BaTiO3 [Pm], +0.5% biaxial strain in the (001) plane
functional: GLLB-SC
calculated bandgap: 3.83 eV
measured: unstrained BaTiO3 (tetragonal, P4mm): band gap = 3.3 eV

Zn₂ScAl₃O₈ [R3̄m]
functional: DFT (PBEsol)
calculated bandgap: 3.58 eV

HfMnPb₂Si₂ [C2/m]
functional: DFT (PBE)
remark: doubtful: it includes the strain energy of another functional's geometry
formation energy from the elements: 0.25 eV atom⁻¹

Ti3ZrNb2N6 [P3m1], at 4 GPa
functional: DFT (PBE)
cell volume per atom: 10.3 Å3/atom

beta-quartz silicon dioxide, uniaxial strain ε = +1% along [0001]
functional: PET-OMAD-S (machine-learned potential)
strain energy per atom: 0.435 meV atom⁻¹
σ_uniaxial (tensile > 0): 0.996 GPa

BaPbSn₂O₆ [Amm2]
functional: DFT (PBE)
longest Ba–X distance (X = first-shell neighbor): 3.022 Å

BN [Fmm2], +2.4% uniaxial strain along [100], other dimensions held
functional: rev-vdW-DF2
frequency of the lowest Γ-point optical mode (negative values denote imaginary frequencies): 748.5 cm^-1

AlTiNbO₆ [P4₂nm]
functional: DFT (PBE)
calculated bandgap: 1.96 eV

BaTaTe₃ [P6₃/mmc], P = 3 GPa
functional: DFT (PBEsol)
calculated bandgap: 0.00 eV

MgZn₇O₈ [Pm], uniaxial strain ε = +1.6% along [010]
functional: DFT (PBE)
cell volume per atom: 12.4 Å3/atom

HfNb6N7 [R-3m]
functional: PET-OMat-S (machine-learned potential)
frequency of the lowest Γ-point optical mode (negative values denote imaginary frequencies): 64.23 cm^-1

FeVO4 [Cmmm]
functional: MACE-MPA-0 (machine-learned potential)
remark: not the ground state
Voigt–Reuss–Hill shear modulus: 77.66 GPa
Young's modulus (Voigt–Reuss–Hill average): 201.4 GPa
Poisson's ratio νH in the Hill approximation: 0.297
longitudinal wave velocity of the polycrystalline aggregate: 7.740 km s⁻¹
S-wave velocity of the polycrystalline material: 4.162 km s⁻¹
Debye temperature ΘD from the average sound velocity: 631.0 K

Co2Ni2SiGe [P-6m2]
functional: DFT (PBEsol)
net magnetization: 0.08 μ_B/atom

GeSc₂Se₂Te₂ [I4̄m2], (001) plane strained biaxially by +1.5%, remaining dimensions unchanged
functional: MACE-MPA-0 (machine-learned potential)
strain energy per atom: 5.145 meV atom⁻¹
mean in-plane stress (negative in compression): 1.978 GPa

B₃Al₃PSb₅ [P3m1]
functional: PW91
calculated bandgap: 0.00 eV

CrOsO6 [P4/mbm], +1% biaxial strain in the (001) plane
functional: DFT (PBEsol)
cell volume per atom: 12.1 Å3/atom